compound  symmetry  case  functional  remark  result
Y3RuGa3Ge2 (yttrium ruthenium gallium germanide)  P-62m, No. 189  (10-10)-oriented surface, 11.9 Å thick film  MS-PBEl  doubtful: it includes the strain energy of another functional's geometry  surface energy per unit area 1.22 J/m^2
LaSe2 (lanthanum selenide)  Pma2, No. 28  -  SOGGA  -  computed E_LUMO − E_HOMO 0.000 eV
intermetallic Co2Pt2NiAl(110) surface  P4mm, No. 99  3.8 Å thick film  hybrid DFT (HSE06)  -  magnetization M 0.92 Bohr magnetons per atom
ScBiSe3  P21/m  (010) surface, 7.9 Å film  BEEF-vdW  -  valence band maximum below the vacuum level 5.79 eV
ZrIn2Ga  P4/mmm  neutral Ga vacancy, 32-atom cell  DFT (r2SCAN)  -  electronic density of states near the Fermi level (within about 0.4 eV) 0.418 states/eV per atom
CaRuO3 (calcium ruthenium oxide)  P6_322, No. 182  yttrium replacing calcium, substituted fraction x = 1/6  DFT-PBEsol  -  electronic density of states near the Fermi level (within about 0.4 eV) 0.572 states/eV per atom
Fe3PtPd2  Pmmm  -  DFT-PBEsol  -  magnetization M 1.63 Bohr magnetons per atom
Ta2RuSi2 (tantalum ruthenium silicide)  C2/m, No. 12  (100)-oriented surface, 8.6 Å thick film  hybrid DFT (HSE06)  doubtful: it includes the strain energy of another functional's geometry  surface energy per unit area 2.58 J/m^2
La2ZnVO6 (lanthanum zinc vanadium oxide)  R-3, No. 148  (11-20)-oriented surface, 8.4 Å thick film  r2SCAN+D3(BJ)  -  conduction band minimum below the vacuum level 3.33 eV
PdCo2NiGe2 (palladium cobalt nickel germanide)  P3m1, No. 156  -  DFT (r2SCAN)  -  magnetization M 0.35 Bohr magnetons per atom
intermetallic V4Rh(001) surface  C2/m, No. 12  10.5 Å thick film  DFT-PBEsol  -  computed band gap Eg 0.00 eV
Pd6InSb (palladium indium antimonide)  P-6m2, No. 187  -  PBEsol+DMFT  -  maximum dynamically screened moment of a d shell in the paramagnetic state 0.018 μB; instantaneous d-shell moment (maximum over sites) 0.678 μB; quasiparticle mass enhancement factor m*/mb 1.036